DFT results

Calculations on interstitial H in amorphous In-Ga-Zn oxide (In:Ga:Zn = 2:3:1) (mean over O sites bonded to 3 In) with r2SCAN (remark: a learned potential made the glass; not checked against measurements) yield an energy relative to the average O site (charge +1) of -0.32 eV.

Calculations on V_O in amorphous In-Zn-O (In:Zn = 1:2 at. ratio) (mean over O sites coordinated by 3 In and 1 Zn) with r2SCAN (remark: a learned potential made the glass; not checked against measurements) yield an energy relative to the average O site (charge +2) of -0.05 eV.

With r2SCAN, we obtain for oxygen vacancy in 3:1:1 amorphous In-Ga-Zn oxide (In:Ga:Zn cation ratio) (averaged over O sites coordinated by 2 In, 1 Ga and 1 Zn) (remark: a learned potential made the glass; not checked against measurements) an energy relative to the average O site (charge +2) of -0.08 eV.

With r2SCAN, we obtain for oxygen vacancy in 2:1:3 amorphous In-Ga-Zn oxide (In:Ga:Zn cation ratio) (mean over O sites coordinated by 3 In and 1 Zn) (remark: a learned potential made the glass; not checked against measurements) an energy relative to the average O site (charge +2) of -0.08 eV.

Calculations on amorphous indium gallium zinc oxide (In:Ga:Zn = 3:1:2 in atomic ratio) with interstitial hydrogen (mean over O sites coordinated by 1 In and 3 Zn) with r2SCAN (remark: a learned potential made the glass; not checked against measurements) yield an energy relative to the average O site (charge +1) of -0.24 eV.

With r2SCAN, we obtain for hydrogen interstitial (H_i) in amorphous In-Zn oxide with In:Zn = 1:1 (mean over O sites coordinated by 2 In and 1 Zn) (remark: a learned potential made the glass; not checked against measurements) an energy relative to the average O site (charge +1) of -0.24 eV.

Calculations on amorphous indium gallium zinc oxide (In:Ga:Zn = 5:1:6 in atomic ratio) with interstitial hydrogen (mean over O sites coordinated by 2 In and 2 Zn) with r2SCAN (remark: a learned potential made the glass; not checked against measurements) yield an energy relative to the average O site (charge +1) of -0.02 eV.

Calculations on low-density amorphous InGaZnO4 (5.53 g/cm³) with an O vacancy (averaged over O sites coordinated by 2 In, 1 Ga and 1 Zn) with r2SCAN (remark: a learned potential made the glass; not checked against measurements) yield an energy relative to the average O site (charge +2) of 0.08 eV.

Calculations on oxygen vacancy in 2:1:1 amorphous In-Ga-Zn oxide (In:Ga:Zn cation ratio) (averaged over O sites coordinated by 1 In, 2 Ga and 1 Zn) with r2SCAN (remark: a learned potential made the glass; not checked against measurements) yield an energy relative to the average O site (charge +2) of -0.06 eV.

With r2SCAN, we obtain for interstitial H in amorphous In-Ga-Zn oxide (In:Ga:Zn = 1:1:2) (mean over O sites bonded to 1 In + 2 Ga + 1 Zn) (remark: a learned potential made the glass; not checked against measurements) an energy relative to the average O site (charge +1) of 0.30 eV.

Calculations on oxygen vacancy in 1:1:4 amorphous In-Ga-Zn oxide (In:Ga:Zn cation ratio) (mean over O sites coordinated by 2 In and 1 Zn) with r2SCAN (remark: a learned potential made the glass; not checked against measurements) yield an energy relative to the average O site (charge +2) of 0.05 eV.

With r2SCAN, we obtain for an O vacancy in amorphous In-Zn oxide (In:Zn = 1:3) (mean over O sites bonded to 3 In + 1 Zn) (remark: a learned potential made the glass; not checked against measurements) an energy relative to the average O site (charge +2) of -0.04 eV.

Calculations on an O vacancy in amorphous In-Ga-Zn oxide (In:Ga:Zn = 1:3:2) (mean over O sites bonded to 2 In + 1 Ga) with r2SCAN (remark: a learned potential made the glass; not checked against measurements) yield an energy relative to the average O site (charge +2) of -0.11 eV.

Calculations on an O vacancy in amorphous In-Ga-Zn oxide (In:Ga:Zn = 1:4:1) (mean over O sites bonded to 1 Ga + 2 Zn) with r2SCAN (remark: a learned potential made the glass; not checked against measurements) yield an energy relative to the average O site (charge +2) of -0.19 eV.

With r2SCAN, we obtain for an O vacancy in amorphous In-Ga oxide (In:Ga = 1:2) (mean over O sites bonded to 4 Ga) (remark: a learned potential made the glass; not checked against measurements) an energy relative to the average O site (charge +2) of -0.27 eV.

With r2SCAN, we obtain for interstitial H in amorphous In-Ga-Zn oxide (In:Ga:Zn = 4:1:1) (mean over O sites bonded to 2 In + 2 Zn) (remark: a learned potential made the glass; not checked against measurements) an energy relative to the average O site (charge +1) of -0.09 eV.

With r2SCAN, we obtain for oxygen vacancy in 10:1:1 amorphous In-Ga-Zn oxide (In:Ga:Zn cation ratio) (mean value for oxygen sites that each bond to 4 indium atoms) (remark: a learned potential made the glass; not checked against measurements) an energy relative to the average O site (charge +2) of -0.03 eV.

Calculations on V_O in amorphous In-Ga-O (In:Ga = 1:1 at. ratio) (mean over O sites coordinated by 1 In and 2 Ga) with r2SCAN (remark: a learned potential made the glass; not checked against measurements) yield an energy relative to the average O site (charge +2) of 0.08 eV.

Calculations on oxygen vacancy in 2:1:2 amorphous In-Ga-Zn oxide (In:Ga:Zn cation ratio) (mean over O sites coordinated by 1 Ga and 3 Zn) with r2SCAN (remark: a learned potential made the glass; not checked against measurements) yield an energy relative to the average O site (charge +2) of -0.23 eV.

With r2SCAN, we obtain for hydrogen interstitial (H_i) in amorphous In-Ga oxide with In:Ga = 1:5 (mean value for oxygen sites that each bond to 3 gallium atoms) (remark: a learned potential made the glass; not checked against measurements) an energy relative to the average O site (charge +1) of 0.04 eV.

Calculations on V_O in amorphous Ga-Zn-O (Ga:Zn = 5:1 at. ratio) (mean value for oxygen sites that each bond to 2 gallium atoms) with r2SCAN (remark: a learned potential made the glass; not checked against measurements) yield an energy relative to the average O site (charge +2) of -0.10 eV.

With r2SCAN, we obtain for amorphous indium gallium zinc oxide (In:Ga:Zn = 2:2:1 in atomic ratio) with interstitial hydrogen (mean value for oxygen sites that each bond to 3 indium atoms) (remark: a learned potential made the glass; not checked against measurements) an energy relative to the average O site (charge +1) of -0.22 eV.

Calculations on an O vacancy in amorphous Ga-Zn oxide (Ga:Zn = 1:5) (mean over O sites bonded to 2 Ga + 2 Zn) with r2SCAN (remark: a learned potential made the glass; not checked against measurements) yield an energy relative to the average O site (charge +2) of 0.06 eV.

With r2SCAN, we obtain for an O vacancy in amorphous In-Ga oxide (In:Ga = 2:1) (mean over O sites bonded to 4 In) (remark: a learned potential made the glass; not checked against measurements) an energy relative to the average O site (charge +2) of 0.01 eV.

With r2SCAN, we obtain for an O vacancy in amorphous Ga-Zn oxide (Ga:Zn = 1:1) (mean over O sites bonded to 1 Ga + 2 Zn) (remark: a learned potential made the glass; not checked against measurements) an energy relative to the average O site (charge +2) of -0.11 eV.

With r2SCAN, we obtain for interstitial H in amorphous Ga-Zn oxide (Ga:Zn = 1:2) (mean over O sites bonded to 3 Ga) (remark: a learned potential made the glass; not checked against measurements) an energy relative to the average O site (charge +1) of 0.04 eV.

Calculations on hydrogen interstitial (H_i) in amorphous In-Zn oxide with In:Zn = 2:1 (mean value for oxygen sites that each bond to 4 zinc atoms) with r2SCAN (remark: a learned potential made the glass; not checked against measurements) yield an energy relative to the average O site (charge +1) of -0.13 eV.

Calculations on amorphous indium gallium zinc oxide (In:Ga:Zn = 3:2:1 in atomic ratio) with interstitial hydrogen (mean over O sites coordinated by 2 In and 2 Zn) with r2SCAN (remark: a learned potential made the glass; not checked against measurements) yield an energy relative to the average O site (charge +1) of -0.05 eV.

With r2SCAN, we obtain for V_O in amorphous In-Ga-O (In:Ga = 3:1 at. ratio) (mean over O sites coordinated by 1 In and 2 Ga) (remark: a learned potential made the glass; not checked against measurements) an energy relative to the average O site (charge +2) of 0.03 eV.